First-principles data

When N at the C position (N_C) (site 2 of 6) in Al1 C3 Ta2 Ti2 (#156) (4.17% N doping) is calculated with r2SCAN meta-GGA, the near-Fermi-level density of states (DOS, window half-width ≈ 0.4 eV) is 0.270 states/eV per atom.
We ran DFT-LDA on Pd at the Au position (Pd_Au) (next to 4 Al and 9 Au) in Al5 Au7 (#12) (1 out of 21) and found that its near-Fermi-level density of states (DOS, window half-width ≈ 0.4 eV) is 0.267 states/eV per atom.